Simulation summary

At the PBE+D3 level, Sn2ZnO3 in P21/m (remark: doubtful: it includes the strain energy of another functional's geometry) shows a ΔH<sub>f</sub> of -1.14 eV atom⁻¹.
At the PBEsol level, TiCo<sub>6</sub>Ge<sub>6</sub> in P6/mmm shows a ΔH<sub>f</sub> of -0.35 eV atom⁻¹.
At the r²SCAN+rVV10 level, Ti3Al8 in C2/m (remark: doubtful: it includes the strain energy of another functional's geometry) shows a ΔH<sub>f</sub> of -0.38 eV atom⁻¹.
At the PET-OMat-S+D3(BJ) (machine-learned potential) level, SnSSe in Cm shows a ΔH<sub>f</sub> of -0.45 eV atom⁻¹.
According to vdW-DF-cx, RuCuAl<sub>4</sub> in I422 (remark: doubtful: it includes the strain energy of another functional's geometry) has a ΔH<sub>f</sub> of -0.30 eV atom⁻¹.
According to rev-vdW-DF2, Nb2Se3SBr4 in Cm (remark: doubtful: it includes the strain energy of another functional's geometry) has a ΔH<sub>f</sub> of -0.95 eV atom⁻¹.
According to PET-OMat-S+D3(BJ) (machine-learned potential), Sn<sub>2</sub>GeSe<sub>6</sub> in C2/m has a ΔH<sub>f</sub> of -0.30 eV atom⁻¹.
According to MACE-MPA-0 (machine-learned potential), InAlN<sub>2</sub> in Pmc2<sub>1</sub> has a ΔH<sub>f</sub> of -0.68 eV atom⁻¹.
At the LDA level, TiNi<sub>2</sub>Al<sub>3</sub> in P-3m1 (remark: doubtful: it includes the strain energy of another functional's geometry) shows a ΔH<sub>f</sub> of -0.29 eV atom⁻¹.
At the SevenNet-0+D3(BJ) (machine-learned potential) level, Bi<sub>2</sub>InSbS<sub>2</sub>Te<sub>4</sub> in Pm shows a ΔH<sub>f</sub> of -0.34 eV atom⁻¹.
According to PBE, Ta<sub>5</sub>In<sub>3</sub> in Im-3m (remark: doubtful: it includes the strain energy of another functional's geometry) has a ΔH<sub>f</sub> of 0.40 eV atom⁻¹.
At the PET-OMat-S (machine-learned potential) level, VMoCoNi<sub>3</sub> in C2 shows a ΔH<sub>f</sub> of -0.12 eV atom⁻¹.
According to PBEsol, TaNSe in P21/c has a ΔH<sub>f</sub> of -0.80 eV atom⁻¹.
At the PBE level, Pd<sub>4</sub>ZrSi in P-6 shows a ΔH<sub>f</sub> of -0.62 eV atom⁻¹.
According to PBE+D3(BJ), Bi<sub>2</sub>Sb<sub>2</sub>Se<sub>3</sub>Te<sub>3</sub> in Pm has a ΔH<sub>f</sub> of -0.23 eV atom⁻¹.
According to PBE, rutile VO2 in P42/mnm has a ΔH<sub>f</sub> of -2.36 eV atom⁻¹. Measurements on it find a formation enthalpy of -713 kJ/mol (tetragonal).